DFT results

formula	symmetry	system	theory	remark	result
ZnHg₄S₅(100) surface	No. 119	8.1 Å film	HSE12	-	computed band gap 2.05 eV
VTi₁₀Sb₅	No. 5	Va_Sb⁰ (next to 10 Ti), 32-atom cell	MS-PBEl	-	density of states within about 0.4 eV of the Fermi level 0.983 states/eV per atom
MoCuO₄	No. 63	-	DFT-r2SCAN	doubtful	mean electron effective mass 3.82 electron masses
ZnAg₂Sc(110) surface	No. 99	7.0 Å film	PET-OMAD-S (machine-learned potential)	-	surface energy 1.11 J/m²
Hf₂Se₃Te	No. 156	P_Te (site 1 of 2), 1 in 8	DFT-r2SCAN	-	density of states within about 0.4 eV of the Fermi level 0.126 states/eV per atom
HfP2S6	Fdd2	Te substituting for P, 1 in 8	DFT (LDA)	-	net spin moment of the cell 0.997 μB; largest spin moment on one atom 0.133 μB
BaRh2B2	I4/mmm	(101) surface, 7.3 Å film	DFT-r2SCAN	-	computed band gap 0.00 eV
Ca2Mg3La	P4/mmm	(110) surface, 11.0 Å film	HSE12s	doubtful: it includes the strain energy of another functional's geometry	surface energy 0.64 J/m²